{"compound": "Si(100)-(2×1) surface made up of H–Si–Si–OH dimers with all OH groups on one side of the row", "system": "band of the rock of CH3 bonded to Si (the highest in wavenumber of 3 such; 3 modes per cell) at the reacting site after the step O-H* + SiMe3(NMe2) → O-SiMe3* + HNMe2, lateral cell size 1.2 nm²", "method": "rev-vdW-DF2", "remark": "not checked against measurements; the product may have lower forms", "infrared intensity (per cell, field normal to the surface) [km/mol]": 61}
{"compound": "amorphous SiO2 with a surface OH density of 4.1 nm⁻²", "system": "band of the O-H stretch of hydrogen-bonded OH bonded to Si (one mode per cell) at the reacting site after the step O-H* + O-SiMe2(NMe2)* → (O)2SiMe2* + HNMe2 (earlier: SiMe2(NMe2)2 binds at O-H and loses NMe2 as HNMe2), lateral cell size 1.5 nm²", "method": "rev-vdW-DF2", "remark": "not checked against measurements; one small patch, and a learned potential made the glass; the product may have lower forms", "infrared intensity (per cell, field normal to the surface) [km/mol]": 4.5}
{"compound": "β-Si3N4(0001) with 6.0 F and 6.0 NH per nm²", "system": "band of the antisymmetric Si-N stretch of NH bonded to two Si (mixed with the bend of NH bonded to two Si; motion of the slab's own bonds; 9 modes per cell), lateral cell size 1.5 nm²", "method": "rev-vdW-DF2", "remark": "not checked against measurements", "infrared intensity (per cell, field normal to the surface) [km/mol]": 15}
{"compound": "hydroxylated (-111) surface of monoclinic HfO2 with 2.3 terminal OH/nm² and 2.3 bridging OH/nm²", "system": "band of the O-H stretch of weakly hydrogen-bonded OH bonded to Hf (the lower in wavenumber of 2 such; one mode per cell) at the reacting site after the step O-H* + HfI4 → O-HfI3* + HI, lateral cell size 1.3 nm²", "method": "rev-vdW-DF2", "remark": "not checked against measurements; the product may have lower forms", "infrared intensity (per cell, field normal to the surface) [km/mol]": 28}